{"formula": "Pb3SnTe4", "sg": "R-3m", "case": "Sb_Te (next to 3 Pb and 3 Sn), sublattice concentration 1/16", "xc": "PET-OMat-S (machine-learned potential)", "substitution energy [eV]": 1.0}
{"formula": "La2Sn2O7", "sg": "Fd-3m", "case": "Br substituting for O (next to 4 La), 1 in 28", "xc": "TM", "remark": "doubtful: it includes the strain energy of another functional's geometry", "substitution energy [eV]": 8.3}
{"formula": "BaIn2O4", "sg": "I41/amd", "case": "F substituting for O, 1 in 16", "xc": "r²SCAN", "substitution energy [eV]": -0.4}
{"formula": "Hf5S3Se5Te2", "sg": "P3m1", "case": "I_Se (site 2 of 5), sublattice concentration 1/15", "xc": "PET-OMat-S (machine-learned potential)", "remark": "doubtful: it includes the strain energy of another functional's geometry", "substitution energy [eV]": 0.6}
{"formula": "Mg2Zn4S3Se3", "sg": "Pm", "case": "Br_Se (site 3 of 3), sublattice concentration 1/6", "xc": "r2SCAN+rVV10", "remark": "doubtful: it includes the strain energy of another functional's geometry", "substitution energy [eV]": 1.7}
{"formula": "Ga5Al3Sb8", "sg": "Cm", "case": "Sn substituting for Sb (site 2 of 8), 1 in 24", "xc": "r²SCAN", "remark": "doubtful", "substitution energy [eV]": 0.8}
{"formula": "CrCoGe", "sg": "P6_3/mmc", "case": "Al_Ge, sublattice concentration 1/12", "xc": "SevenNet-l3i5 (machine-learned potential)", "substitution energy [eV]": -0.3}
{"formula": "Pb3O4", "sg": "Pbam", "case": "Na_Pb (site 1 of 2), sublattice concentration 1/12", "xc": "PBEsol", "substitution energy [eV]": 2.2}
{"formula": "CuSbS2", "sg": "P-1", "case": "Co_Cu (2-fold site), sublattice concentration 1/8", "xc": "r²SCAN", "substitution energy [eV]": 0.5}
{"formula": "CdHg2Zn2Te5", "sg": "P1", "case": "Li_Zn (site 2 of 2), sublattice concentration 1/6", "xc": "HSE06", "remark": "doubtful: it includes the strain energy of another functional's geometry", "substitution energy [eV]": 0.0}
{"formula": "In2Ga4P5Sb", "sg": "Cm", "case": "Sn_Ga (site 4 of 4), sublattice concentration 1/12", "xc": "PET-OMat-S+D3(BJ) (machine-learned potential)", "substitution energy [eV]": 0.9}
{"formula": "BaScAu", "sg": "P4/nmm", "case": "Hf_Sc, sublattice concentration 1/8", "xc": "PET-OMat-S (machine-learned potential)", "substitution energy [eV]": 0.6}
{"formula": "K2MoO2S2", "sg": "C2/c", "case": "Te_S, sublattice concentration 1/8", "xc": "r2SCAN+rVV10", "substitution energy [eV]": 1.3}
{"formula": "Mg4Zn3", "sg": "P6/mmm", "case": "Ag_Mg (14-fold site), sublattice concentration 1/24", "xc": "r²SCAN", "substitution energy [eV]": -0.1}
{"formula": "Pd2B", "sg": "Pnnm", "case": "N_B, sublattice concentration 1/8", "xc": "PBEsol", "substitution energy [eV]": 2.2}
{"formula": "BiAt", "sg": "C2/m", "case": "Te_Bi (5-fold site), sublattice concentration 1/12", "xc": "r2SCAN+D3(BJ)", "remark": "doubtful", "substitution energy [eV]": 1.2}
{"formula": "Sr2CaAl9", "sg": "R-3m", "case": "Y_Sr, sublattice concentration 1/8", "xc": "WC", "remark": "doubtful: it includes the strain energy of another functional's geometry", "substitution energy [eV]": -0.5}
{"formula": "Ga3AlPAs3", "sg": "Pmm2", "case": "Hg_Al, sublattice concentration 1/4", "xc": "PBEsol", "remark": "doubtful", "substitution energy [eV]": 1.7}
{"formula": "ZrPd2Sb", "sg": "P6_3/mmc", "case": "Ga_Sb, sublattice concentration 1/8", "xc": "r2SCAN+SOC", "remark": "doubtful: it includes the strain energy of another functional's geometry", "substitution energy [eV]": -0.4}
{"formula": "Ni3B", "sg": "P1", "case": "Co substituting for Ni (next to 3 B and 10 Ni), 1 in 24", "xc": "PBEsol", "remark": "doubtful: the cells may differ in a second way, such as a distortion that only some of them made, so their differences needn't come from the stated change", "substitution energy [eV]": 0.3}
{"formula": "Ti2C", "sg": "Fd-3m", "case": "As substituting for Ti, 1 in 32", "xc": "HSE06", "substitution energy [eV]": 3.5}
{"formula": "WFe2Ni", "sg": "P4/mmm", "case": "Mn substituting for Fe, 1 in 16", "xc": "r²SCAN", "substitution energy [eV]": -0.3}
{"formula": "NaCl-type ScS", "case": "Mg_Sc, sublattice concentration 1/16", "xc": "LDA", "remark": "doubtful: it includes the strain energy of another functional's geometry", "substitution energy [eV]": 1.7}
{"formula": "Ga7Te10", "sg": "R32", "case": "Cu_Te (site 1 of 5), sublattice concentration 1/20", "xc": "HSE06", "remark": "doubtful: it includes the strain energy of another functional's geometry", "substitution energy [eV]": 3.5}
{"formula": "4Hb-TaS2", "sg": "P63/mmc", "case": "Nb substituting for Ta (site 1 of 2), 1 in 12", "xc": "r2SCAN+D3(BJ)", "substitution energy [eV]": 0.0}
{"formula": "RbH2OF", "sg": "Pnma", "case": "Se_F, sublattice concentration 1/8", "xc": "HSE06", "substitution energy [eV]": 5.1}
{"formula": "CdInSbTe", "sg": "R3m", "case": "As_Sb, sublattice concentration 1/7", "xc": "r2SCAN+D3(BJ)-ATM+SOC", "remark": "doubtful: it includes the strain energy of another functional's geometry", "substitution energy [eV]": -0.2}
{"formula": "NiAs-type AlAs", "sg": "P6_3/mmc", "case": "Mg_Al, sublattice concentration 1/18", "xc": "HSE06", "remark": "doubtful: it includes the strain energy of another functional's geometry", "substitution energy [eV]": 0.0}
{"formula": "Ba4P2S", "sg": "I41/amd", "case": "N substituting for P, 1 in 8", "xc": "r²SCAN", "substitution energy [eV]": 2.0}
{"formula": "LiNbO3", "sg": "Pm", "case": "Re substituting for Nb, 1 in 6", "xc": "PET-OMat-S (machine-learned potential)", "substitution energy [eV]": 4.2}
{"formula": "chalcopyrite AgAlTe2", "case": "Ge_Te, sublattice concentration 1/16", "xc": "r²SCAN", "substitution energy [eV]": 2.3}
{"formula": "YAl3C3", "sg": "P63/mmc", "case": "Pb substituting for Al (3-fold site), 1 in 18", "xc": "r²SCAN", "remark": "doubtful", "substitution energy [eV]": 4.9}